First-principles data

Q: What does HSE give for a (110)-oriented surface of Ra2LuMoO6 in Fm-3m (film 11.8 angstroms in thickness) (remark: doubtful: it includes the strain energy of another functional's geometry)?
A: The specific surface energy is 1.14 J/m^2.